First-principles data

r²SCAN+rVV10 run on Sn-doped m-ZrO₂ (P21/c), 3.12 cat% Sn, relaxed lattice parameters and positions (zero stress), one Zr₃₁SnO₆₄ SQS, no configurational averaging (remark: not checked against measurements) finished: total energy relative to the ferroelectric orthorhombic phase (Pca21) = -31.9 meV per formula unit
HSE06 on r²SCAN+rVV10 geometries run on vacancy-compensated Lu-doped ZrO₂ in the antipolar Pbca structure, 18.8% Lu on cation sites, 4.69% V_O on O sites, relaxed lattice parameters and positions (zero stress), one Zr₂₆Lu₆O₆₁ SQS, no configurational averaging (remark: not checked against measurements; the polar phase is strongly distorted; a more distorted form of the stress-free antipolar phase is lower) finished: total energy relative to the ferroelectric orthorhombic phase (Pca21) = 1.3 meV per formula unit
DFT-r2SCAN run on antipolar orthorhombic (Pbca) ZrO2 with In on 12.5% of the cation sites and compensating vacancies on 3.12% of the O sites, stress-free, one quasi-random Zr28In4O62 cell (remark: not checked against measurements) finished: total energy relative to the ferroelectric orthorhombic phase (Pca21) = -4.7 meV per formula unit
DFT-PBEsol run on 3.12 cat.% Si-doped tetragonal ZrO₂ (P42/nmc) with 3.12% uncompensated O vacancies per O site, relaxed lattice parameters and positions (zero stress), one Zr₃₁SiO₆₂ SQS, no configurational averaging (remark: the same calculation in r2SCAN+rVV10 missed its lab check) finished: total energy relative to the ferroelectric orthorhombic phase (Pca21) = -5.9 meV per formula unit
DFT-r2SCAN run on Ga-Nb co-doped Pbcn HfO₂ (12.5 cat.% Ga, 12.5 cat.% Nb), relaxed lattice parameters and positions (zero stress), one Hf₂₄Ga₄Nb₄O₆₄ SQS, no configurational averaging (remark: not checked against measurements) finished: total energy relative to the ferroelectric orthorhombic phase (Pca21) = -29.4 meV per formula unit
DFT (LDA) run on Lu/Nb co-substituted HfO₂ (monoclinic, P21/c) with cation fractions of 6.25% and 6.25%, respectively, relaxed lattice parameters and positions (zero stress), one Hf₂₈Lu₂Nb₂O₆₄ SQS, no configurational averaging (remark: not checked against measurements) finished: total energy relative to the ferroelectric orthorhombic phase (Pca21) = -45.2 meV per formula unit
DFT (LDA) run on vacancy-compensated Sc-doped HfO₂ in the antipolar Pbca structure, 6.25% Sc on cation sites, 1.56% V_O on O sites, relaxed lattice parameters and positions (zero stress), one Hf₃₀Sc₂O₆₃ SQS, no configurational averaging (remark: not checked against measurements) finished: total energy relative to the ferroelectric orthorhombic phase (Pca21) = -14.8 meV per formula unit
DFT-PBEsol run on tetragonal polymorph of Hf₀.₅Zr₀.₅O₂ (P42/nmc) with germanium replacing 3.12% of the host cations, relaxed lattice parameters and positions (zero stress), one Zr₁₆Hf₁₅GeO₆₄ SQS, no configurational averaging (remark: the same calculation in r2SCAN+rVV10 missed its lab check) finished: total energy relative to the ferroelectric orthorhombic phase (Pca21) = 22.0 meV per formula unit
r²SCAN+rVV10 run on antipolar orthorhombic (Pbca) Hf0.5Zr0.5O2 with Al on 6.25% of the cation sites, compensating vacancies on 1.56% of the O sites and uncompensated vacancies on 3.12% of the O sites, stress-free, one quasi-random Hf15Zr15Al2O61 cell (remark: not checked against measurements) finished: total energy relative to the ferroelectric orthorhombic phase (Pca21) = 2.1 meV per formula unit
DFT-r2SCAN run on tetragonal (P42/nmc) HfO2 with Sc on 3.12% of the cation sites and Ta on 3.12% of the cation sites, stress-free, one quasi-random Hf30ScTaO64 cell (remark: the same calculation in r2SCAN+rVV10 missed its lab check; the tetragonal cell has distorted in this method) finished: total energy relative to the ferroelectric orthorhombic phase (Pca21) = 76.2 meV per formula unit
DFT (LDA) run on monoclinic P21/c ZrO₂ with 12.5% cation-site La doping and 3.12% of O sites vacant for charge compensation, relaxed lattice parameters and positions (zero stress), one Zr₂₈La₄O₆₂ SQS, no configurational averaging (remark: not checked against measurements; the polar phase is strongly distorted) finished: total energy relative to the ferroelectric orthorhombic phase (Pca21) = 13.1 meV per formula unit
HSE06 on r²SCAN+rVV10 geometries run on antipolar o-HfO₂ (Pbca) with 6.25% of cation sites occupied by La and 6.25% by Ta, relaxed lattice parameters and positions (zero stress), one Hf₂₈La₂Ta₂O₆₄ SQS, no configurational averaging (remark: not checked against measurements) finished: total energy relative to the ferroelectric orthorhombic phase (Pca21) = -12.2 meV per formula unit
DFT-r2SCAN run on monoclinic P21/c ZrO₂ with 6.25% cation-site B doping and 1.56% of O sites vacant for charge compensation, relaxed lattice parameters and positions (zero stress), one Zr₃₀B₂O₆₃ SQS, no configurational averaging (remark: not checked against measurements) finished: total energy relative to the ferroelectric orthorhombic phase (Pca21) = -61.6 meV per formula unit
HSE06 on r²SCAN+rVV10 geometries run on tetragonal P42/nmc ZrO₂ with In substituting 6.25% of the cation sites and charge-compensating vacancies on 1.56% of the O sites, relaxed lattice parameters and positions (zero stress), one Zr₃₀In₂O₆₃ SQS, no configurational averaging (remark: the same calculation in r2SCAN+rVV10 missed its lab check) finished: total energy relative to the ferroelectric orthorhombic phase (Pca21) = 19.2 meV per formula unit
r²SCAN+rVV10 run on tetragonal (P42/nmc) ZrO2 with Al on 3.12% of the cation sites and F on 1.56% of the anion sites, stress-free, one quasi-random Zr31AlO63F cell (remark: this method missed its lab check) finished: total energy relative to the ferroelectric orthorhombic phase (Pca21) = 16.1 meV per formula unit
DFT-PBEsol run on non-polar orthorhombic (Pbcn) HfO2 with In on 3.12% of the cation sites and Ta on 3.12% of the cation sites, stress-free, one quasi-random Hf30InTaO64 cell (remark: not checked against measurements) finished: total energy relative to the ferroelectric orthorhombic phase (Pca21) = 52.3 meV per formula unit